compound & space group & theory & mean nearest-neighbour (NN) distance of chromium for a coordination number of 8 [Å] \\
\hline
V3Cr7W2 & #71 & r2SCAN & 2.532 \\